Calculated properties

Within r²SCAN, Sr2Pt4GaGe3 (P-4m2) is found to have a shear modulus of 24.3 GPa, a Young's modulus of 67.9 GPa, a Poisson coefficient of 0.40, a volumetric mass density of 10.5 g/cm3, a bulk modulus −V(∂P/∂V) of 109 GPa and a universal anisotropy index A^U of 3.3.

orthorhombic YbAuCd (No. 62) was studied in r²SCAN, where its shear modulus equals 25.5 GPa, its Young's modulus equals 68.3 GPa, its Poisson coefficient equals 0.34, its volumetric mass density equals 11.7 g/cm3, its bulk modulus −V(∂P/∂V) equals 70.2 GPa and its universal anisotropy index A^U equals 0.96.

tetragonal ZrV2Ga4 (No. 139) was studied in r²SCAN, where its shear modulus equals 94.9 GPa, its Young's modulus equals 227 GPa, its Poisson coefficient equals 0.20, its volumetric mass density equals 7.21 g/cm3, its bulk modulus −V(∂P/∂V) equals 125 GPa and its universal anisotropy index A^U equals 0.32.

Within r²SCAN, trigonal BaScPt2Ga2 (No. 164) is found to have a shear modulus of 23.9 GPa, a Young's modulus of 65.5 GPa, a Poisson coefficient of 0.37, a volumetric mass density of 8.99 g/cm3, a bulk modulus −V(∂P/∂V) of 80.1 GPa and a universal anisotropy index A^U of 1.6.